First-principles data

[r²SCAN+rVV10] Ca1 La6 Te8 [Fm-3m, no. 225]: calcium 3d density of states at the Fermi energy per eV per calcium atom = 0.064, lanthanum 5d density of states at the Fermi energy per eV per lanthanum atom = 0.60, lanthanum 4f density of states at the Fermi energy per eV per lanthanum atom = 0.13, tellurium 5s density of states at the Fermi energy per eV per tellurium atom = 0.002, tellurium 5p density of states at the Fermi energy per eV per tellurium atom = 0.042
[r2SCAN] Al1 Ca2 O6 Rh1 [C2/m, no. 12]: principal component of the electric field gradient at the calcium site = -2.32 ×10²¹ V/m², EFG asymmetry parameter η at the Ca site = 0.43, size of the Ca NMR quadrupolar coupling CQ = 2.29 MHz, highest Ca NQR frequency = 0.482 MHz, principal component of the electric field gradient at the aluminum site = 0.21 ×10²¹ V/m², EFG asymmetry parameter η at the Al site = 0.88